DFT results

Formula  System  Theory  Remark  ⁷¹Ga quadrupolar coupling constant C_Q [MHz]  Electric field gradient asymmetry parameter
InGaZnO4 (amorphous, low density, 4.75 g/cm³)  Ga atom (neighbours O at 1.82, 1.83 and 1.84 Å; H at 1.67 Å; nearest metal Ga at 3.18 Å; 1.67 Å from the defect) at an O vacancy holding one H (charge +1; as H on metal; the missing O was bonded to 2 In and 1 Ga; nearest metals Ga at 1.9 Å, In at 2.1 Å, In at 2.5 Å, Ga at 3.3 Å and In at 3.7 Å)  HSE06 on r2SCAN geometries  such values missed their lab check; a learned potential made the glass  19.8  0.34